DFT results

| Formula | Symmetry | Case | Method | Remark | Formation enthalpy [eV per atom] |
|---|---|---|---|---|---|
| Ti5Mo3C2N2 | C2 | - | PET-OMat-S (machine-learned potential) | - | -0.8 |
| Mg2Zn3SeSTe3 | C2221 | - | r2SCAN+D4 | doubtful: it includes the strain energy of another functional's geometry | -0.8 |
| As2Sb2STe5 | - | freestanding sheet | r2SCAN meta-GGA | doubtful: it includes the strain energy of another functional's geometry | 0.0 |
| AgSn2Se3 | C2/m | C2/m-type ordering | r2SCAN meta-GGA | - | -0.3 |
| Ag4Cl2IBr | Ama2 | - | GGA-PBEsol | - | -0.4 |
| Ba2Au4Zn3Ga | P-4m2 | - | HSE06 hybrid DFT | doubtful: it includes the strain energy of another functional's geometry | -0.5 |
| Sn6Se5Te | P-3m1 | - | MS2 | - | -0.4 |
| Li5NI2 | Immm | - | PBEsol+D3(BJ) | - | -1.1 |
| BaHSI | P63mc | - | PBEsol+D3(BJ) | doubtful: it includes the strain energy of another functional's geometry | -1.5 |
| Rb2SrSn2Te4 | C2/m | - | HSE06 hybrid DFT | - | -1.0 |
| Cs3Cu2Cl3IBr | I-4m2 | - | r2SCAN+D4 | doubtful: it includes the strain energy of another functional's geometry | -1.5 |
| Ba2BiTaO6 | C2/m | - | MACE-MPA-0 (machine-learned potential) | - | -2.7 |